When rhodium diffusing by the vacancy mechanism in RuAl (ruthenium aluminide) [Pm-3m, #221] (on the Ru sublattice, in a pair with one Ru vacancy) is calculated with optB86b-vdW on r2SCAN geometries (remark: not checked against measurements), the impurity–vacancy binding energy (positive if attractive) is 0.05 eV.
When gaseous GaH2(NMe2) (name: (dimethylamido)dihydridogallium) is calculated with binary-encounter-Bethe (BEB) theory on G0W0 levels//ωB97X-D3(BJ) (remark: not checked against measurements), the electron collisional ionisation rate coefficient in a Maxwellian plasma with kT_e = 2 eV is 3.9e-16 m³/s, the electron collisional ionisation rate coefficient in a Maxwellian plasma with kT_e = 3 eV is 2.9e-15 m³/s, the electron collisional ionisation rate coefficient in a Maxwellian plasma with kT_e = 5 eV is 1.7e-14 m³/s and the electron collisional ionisation rate coefficient in a Maxwellian plasma with kT_e = 10 eV is 8.8e-14 m³/s.
We ran PBEsol + Landauer transport on Sn at the symmetric tilt GB in hcp Ru with boundary plane (11-22) and tilt axis [1-100] (solute in place of Ru, solute density per area 4.23 nm⁻²) (remark: the same calculation in r2SCAN missed its lab check on pure metals' clean boundaries; may not be converged) and found that its added area-specific resistance vs. the undoped boundary is 0.291 fΩ m², its resistance-area product is 0.685 fΩ m², its average probability of electron reflection is 53.3 % and its Landauer conductance per unit area is 0.7791 ×10¹⁵ S/m².
When interstitial sulfur (S_i) diffusion in theta-alumina (path: the lowest for long-range travel along one line, charge 0) is calculated with hybrid DFT (HSE06) (remark: not checked against measurements), the ΔP_min, lowest principal value of the transition-state elastic dipole tensor less the orientational average of the ground-state one (P > 0 for expansion) is -1.3 eV, the intermediate principal value of the saddle-point elastic dipole tensor relative to the orientation-averaged ground state (positive = expansive) is -0.9 eV and the ΔP_max, largest principal elastic dipole of the transition state after subtracting the orientation-averaged ground-state dipole (positive for dilatation of the crystal) is 13.2 eV.